DFT results

PBEsol gives the band of the symmetric Mo-O stretch of O bonded to Mo and Zr (mixed with the skeletal bend at Zr bonded to seven O; one mode per cell) at the reacting site after the step O-H* + MoO2Cl2 → O-MoO2Cl* + HCl on ($\bar{1}$11) facet of monoclinic ZrO$_2$ hydroxylated to 4.5 bridging OH sites per nm² (in-plane cell area of 1.3 nm²) (remark: not checked against measurements; the product may have lower forms) an infrared intensity per cell for polarization perpendicular to the surface of 46 km/mol. rev-vdW-DF2 predicts that the band of the antisymmetric Mo-F stretch of F bonded to Mo and Ru (one mode per cell) at the reacting site after the step MoF6 → MoF5* + F* on uncovered (0001) face of ruthenium (in-plane cell area of 1.0 nm²) (remark: not checked against measurements; the product may have lower forms) has an infrared intensity per cell for polarization perpendicular to the surface of 0.0 km/mol. PBEsol predicts that the band of the Ge-H stretch of GeH bonded to three Si (one mode per cell) at the reacting site after the step SiH2Cl2(g) → SiHCl2* + H* (at neighbouring atoms of two dimers in one row (bare Ge and bare Ge)) on clean 2×1-reconstructed Si(001) surface (in-plane cell area of 2.4 nm²) (remark: not checked against measurements; the product may have lower forms; rough, from few k-points) has an I$_{IR}$ per cell (in-plane, x + y) of 50 km/mol. r²SCAN+rVV10 predicts that the band of the C-H stretch of CH2 bonded to C and N (the highest in wavenumber of 3 such; 2 modes per cell) at the reacting site after the step Hf(NEtMe)4 → Hf(NEtMe)3* + NEtMe* on clean β-Si$_3$N$_4$(0001) surface (in-plane cell area of 1.5 nm²) (remark: not checked against measurements; the product may have lower forms) has an infrared intensity per cell for polarization perpendicular to the surface of 0.8 km/mol. PBEsol gives the band of the symmetric C-H stretch of CH2 bonded to C and Si (one mode per cell) at the reacting site after the step O-H* + Si(nPr)(OMe)3 → O-Si(nPr)(OMe)2* + MeOH on low-cristobalite SiO$_2$(101) (single-silanol coverage: 4.9 nm⁻²) (in-plane cell area of 1.6 nm²) (remark: not checked against measurements; the product may have lower forms) an infrared intensity per cell for polarization perpendicular to the surface of 0.3 km/mol. r²SCAN+rVV10 gives the band of the bend of SiH bonded to two Ge and Si (2 modes per cell) at the reacting site after the step Si2H6(g) → Si2H5* + H* (at the two atoms of one dimer (bare Si and bare Si)) on clean Si0.25Ge0.75(001)-2×1 (in-plane cell area of 2.5 nm²) (remark: not checked against measurements; this method's intensities are noisy on Si and Ge, and weak ones by twofold or more; the product may have lower forms) an infrared intensity per cell for polarization perpendicular to the surface of 0.3 km/mol. r²SCAN+rVV10 gives the band of the Ge-H stretch of GeH bonded to two Ge (one mode per cell) at the reacting site after the step H* + H* → H2(g) (with both atoms from the first of two neighbouring top atoms that aren't dimerised (GeH-H and GeH-H); each site atom also has an outer H) on H-covered Ge(001)-2×1 (2.6 nm² cell) (remark: not checked against measurements; this method's intensities are noisy on Si and Ge, and weak ones by twofold or more; the product may have lower forms) an infrared intensity per cell for polarization perpendicular to the surface of 27 km/mol. r²SCAN+rVV10 predicts that the band of the O-H stretch of OH bonded to two Al (the lower in wavenumber of 2 such; one mode per cell) at the reacting site after the step O-H* + O-HfCl3* → (O)2HfCl2* + HCl (earlier: HfCl4 binds at O-H and loses Cl as HCl) on hydroxylated (0001) surface of α-Al$_2$O$_3$ at a bridging OH coverage of 15.3 nm⁻² (in-plane cell area of 1.4 nm²) (remark: not checked against measurements; the product may have lower forms) has an infrared intensity per cell for polarization perpendicular to the surface of 15 km/mol. PBEsol gives the band of the bend of OH bonded to Ga and In (the highest in wavenumber of 3 such; one mode per cell) on amorphous InGaZnO4 with 6.9 OH per nm² (1.2 nm² cell) (remark: not checked against measurements; one small patch, and a learned potential made the glass; rough, from few k-points) an I$_{IR}$ per cell (in-plane, x + y) of 130 km/mol. r²SCAN+rVV10 predicts that the band of the Ge-Cl stretch of Cl bonded to Ge (4 modes per cell) on Cl/Si$_{0.5}$Ge$_{0.5}$(100)-(2×1) with two Cl per dimer (one on each atom) (in-plane cell area of 1.2 nm²) (remark: not checked against measurements; this method's intensities are noisy on Si and Ge, and weak ones by twofold or more; one random arrangement of the alloy) has an infrared intensity per cell for polarization perpendicular to the surface of 23 km/mol. PBEsol predicts that the band of the symmetric Hf-O stretch of OH bonded to two Hf (mixed with the symmetric Hf-O stretch of O bonded to two Hf; skeletal bend at Hf bonded to two Cl and three O; one mode per cell) at the reacting site before the step (O)2HfCl2* + H2O → (O)2HfCl(OH)* + HCl (earlier: HfCl4 binds at O-H and loses Cl as HCl, then the grafted group loses Cl as HCl to another O-H) on hydroxylated m-HfO$_2$($\bar{1}$11) with 2.3 terminal and 2.3 bridging OH groups per nm² (in-plane cell area of 1.3 nm²) (remark: not checked against measurements; less sure, as it couples to atoms that were held; rough, from few k-points) has an I$_{IR}$ per cell (in-plane, x + y) of 120 km/mol. rev-vdW-DF2 predicts that the band of the rock of SiH3 bonded to Si (mixed with the motion of the slab's own bonds; 2 modes per cell) at the reacting site after the step SiH4(g) → SiH3* + H* (at the two atoms of one dimer (bare Si and bare Si)) on clean Si0.75Ge0.25(001)-2×1 (in-plane cell area of 2.4 nm²) (remark: not checked against measurements; the product may have lower forms) has an infrared intensity per cell for polarization perpendicular to the surface of 1.5 km/mol. PBEsol predicts that the band of the antisymmetric N-H stretch of hydrogen-bonded NH3 bonded to Al (3 modes per cell) on AlN(0001) with 0.75 ML NH$_2$ and 0.25 ML NH$_3$ on the top-layer Al atoms (in-plane cell area of 1.0 nm²) (remark: not checked against measurements; the slab has an unscreened polarization field; rough, from few k-points) has an I$_{IR}$ per cell (in-plane, x + y) of 2800 km/mol.